Within r2SCAN+rVV10, the yttrium palladium silicide YPdSi2 in Cmcm is found to have a cell volume per atom of 17.8 Å^3/atom. Cu2Hg2AsI3 in P-4m2 was studied in HSE06 hybrid DFT, where its calculated band gap equals 0.90 eV. the hafnium titanium nitride HfTi3N5 in Cm was studied in r2SCAN meta-GGA, where its ΔH_f equals -1.73 eV per atom. Within DFT (PBEsol), the (4 0 1) facet of Ca5Sm2Rh intermetallic in C2/m is found to have a specific surface energy of 0.58 J m⁻². Within r2SCAN meta-GGA, the sodium manganese titanium sulfide Na2MnTiS4 in P2/m is found to have a rigidity modulus of 34 GPa and a modulus of elasticity in tension of 84 GPa. Au6Sn7Si3P12 in C2 was studied in Boltzmann equation in r2SCAN+rVV10, where its ratio of coherence conductivity κ_c to total lattice thermal conductivity κ_L at 300 K (BTE with the r2SCAN functional) equals 50.68 %, its lattice thermal conductivity anisotropy ratio κ_max/κ_min at 300 K (BTE, r2SCAN) equals 1.12, its smallest principal value of the lattice thermal conductivity tensor at 300 K from the Boltzmann transport equation with r²SCAN equals 0.34 W/(m·K), its r2SCAN Boltzmann-equation mean phonon linewidth relative to frequency at 300 K equals 6.10 % and its average lattice thermal conductivity at 300 K from the Boltzmann transport equation with r2SCAN equals 0.36 W/(m·K). Within r2SCAN meta-GGA, LiTiPtIn intermetallic in F-43m is found to have a cell volume per atom of 16.0 Å^3/atom. the lanthanum copper beryllium carbide LaCu2Be2C in I4/mmm was studied in r2SCAN meta-GGA, where its ΔH_f equals -0.10 eV per atom. ZrSiTe in P4/nmm was studied in r2SCAN+rVV10, where its rigidity modulus equals 43 GPa and its modulus of elasticity in tension equals 102 GPa. Ta3W4GeSi13 in C2 was studied in Meep, on r2SCAN+rVV10, where its wire grid polarizer contrast ratio at 365 nm equals 53.2 dB and its TM transmittance of the wire-grid polarizer at 365 nm equals 55 %. Li5Ta3O10 in P-1 was studied in r2SCAN meta-GGA, where its cohesive energy E_c equals 6.13 eV per atom. Within the bands' velocities (r2SCAN, with PBEsol's spin-orbit correction), Hf2SnN MAX phase in P63/mmc (spin-orbit: if heavy) is found to have a r²SCAN intraband plasma frequency with spin-orbit coupling correction, if any of 5.54 eV. The (0001) facet of Ca2PtInGaAs3 in P-6m2 was studied in r2SCAN+rVV10, where its specific surface energy equals 1.11 J m⁻². the lanthanum nickel telluride La2Ni2Te in R-3m was studied in r2SCAN meta-GGA, where its ΔH_f equals -0.88 eV per atom. Ag2Nb3S5F in P63cm (carriers: both) was studied in HSE06 hybrid DFT, where its min[E_VB1(k) − E_VB2(k)] for the top two valence bands near the VBM (HSE06) equals 0.00 eV, its HSE06 contrast between electron and hole directions equals 24.1 and its average effective mass of the heavier carrier (HSE06) equals 0.64 m_0. Within r2SCAN meta-GGA, the (11-20) facet of manganese tungsten oxide Mn6WO12 in R-3 is found to have an IP of 5.19 eV. Within HSE06+D3, the silver mercury gallium selenide AgHg2GaSe4 in I-42m is found to have a net spin moment of 0.00 Bohr magnetons per atom. Li5AsO5 in C2/m was studied in r2SCAN meta-GGA, where its density equals 3.32 g/cm^3, its decomposition energy ΔE_d (compound minus competing phases) equals 102 meV per atom and its cohesive energy E_c equals 4.23 eV per atom. ScRuNOF6 in Imm2 was studied in BSE on r2SCAN, where its linear dichroism in O K-edge XAS equals 8.50 Mb and its E_CBM − E_peak for the first O K-edge XANES peak (BSE) equals 5.2 eV. Within DFT (PBEsol), Sc3Ti4Ge2N10 in P-3m1 is found to have a resistivity of a square wire of width 8 nm at 300 K of 32.6 μΩ·cm. Within HSE06 hybrid DFT, HfZr2O3 in P-62m is found to have a calculated band gap of 0.26 eV. the tin oxide SnO2 in Pbca was studied in r2SCAN meta-GGA, where its calculated band gap equals 2.02 eV. As measured, SnO2 (rutile, P42/mnm) has a band gap of 3.7 eV (0 K). Within HSEsol, of the electrons alone, at long wavelengths, fergusonite YNbO4 in C2/c is found to have a refractive index (RI) of 2.075 and a refractive index anisotropy (Δn) of 0.110. Within r2SCAN+rVV10, the tantalum niobium telluride TaNbTe6 in Amm2 is found to have a bulk modulus B_0 of 42 GPa. Within DFT (PBEsol), Cr2AlB2 MAB phase is found to have a lowest principal resistivity ρ_min at 300 K (phonon scattering only) of 4.34 μΩ·cm, a ratio of the largest to the smallest principal resistivity of 9.84, a resistivity due to phonon scattering at 77 K, calculated with Ziman's formula of 0.33 μΩ·cm, a phonon-limited (1/ρ)(dρ/dT) at T = 300 K of 0.510 % per K, an electron mean free time in the Drude model at 300 K of 40.3 fs and a plasma frequency (PBEsol) of 3.59 eV. Within r2SCAN+rVV10, CdGeTe2 in P3m1 is found to have a cell volume per atom of 30.7 Å^3/atom. Within r2SCANh, Ba3Ti3O6(BO3)2 in P31m (remark: without LO-TO splitting) is found to have a top zone-centre optical mode of 1345 cm^-1. Within r2SCAN+rVV10, Bi2O2(TeO3) in Cmce is found to have a ΔH_f of -1.31 eV per atom. Within r2SCAN meta-GGA, the calcium zinc gallium arsenide CaZnGaAs2 in R-3m is found to have a net spin moment of 0.00 Bohr magnetons per atom. MgCu intermetallic in Pm-3m was studied in r2SCAN meta-GGA, where its width of the spectral range with hyperbolic behavior equals 0.00 eV, its C*_ab equals 4, its lightness L* equals 93, its a* equals -4, its b* equals 0.0 and its lowest principal plasma energy equals 8.67 eV. The (21-30) surface of Ba3ScSbTeS3 in P-3 was studied in r2SCAN+rVV10, where its specific surface energy equals 0.71 J m⁻². Cs4Fe3AuAl3H18 in R3 was studied in HSE06 hybrid DFT, where its calculated band gap equals 2.36 eV.